First-principles data

We ran r2SCAN+rVV10 on a (021) slab of orthorhombic Bi$_{2}$O$_{2}$S (space group Pnnm, #58) and found that its surface energy is 0.68 J/m².

We ran r²SCAN on hexagonal AlPt$_{2}$Pa (space group P6$_{3}$/mmc, #194) and found that its bulk modulus is 180 GPa.

When sphalerite-type CdSe is calculated with HSE, the computed least direct gap is 1.52 eV. As measured, it has a band gap of 1.7 eV (zincblende, 300 K).

When monoclinic ZnMg$_{5}$O$_{6}$ (space group C2/m, #12) is calculated with HSE, the computed band gap is 5.50 eV.

We ran G0W0 from r2SCAN, before the exciton on Ba2ZnSi2O7 (space group P-421m) and found that its computed band gap by G0W0, before the exciton is 6.87 eV.

We ran AFQMC on cohesion (with the RPA's size correction) on orthorhombic GaZnPS (space group Pmm2, #25) and found that its cohesive energy by AFQMC is 3.379 eV per atom and its share of the cohesive energy that comes from correlation is 44 %.

When AgCu2PSe4 (space group I-42m) is calculated with r²SCAN, the electronic permittivity by r2SCAN is 11.53.

We ran r2SCAN+rVV10 on a (100) slab of monoclinic Pb$_{2}$Cd$_{2}$As$_{3}$P (space group C2, #5) and found that its surface energy is 0.53 J/m².

We ran r²SCAN on triclinic Mn$_{3}$Mg$_{2}$O$_{7}$ (space group P$\bar{1}$, #2) and found that its density is 4.27 g/cm³, its energy above competing phases is 46 meV/atom and its cohesive energy is 5.10 eV/atom.

When triclinic V$_{2}$Ba$_{2}$O$_{7}$ (space group P$\bar{1}$, #2) is calculated with r2SCAN+U, the net moment is 0.00 μB per atom.

We ran r2SCAN+rVV10 on cubic NbInBa$_{2}$O$_{6}$ (space group Fm$\bar{3}$m, #225) and found that its energy of formation is -2.98 eV per atom.

We ran r²SCAN on a (110) slab of cubic Fe$_{3}$Si (space group Fm$\bar{3}$m, #225) and found that its work function is 4.73 eV.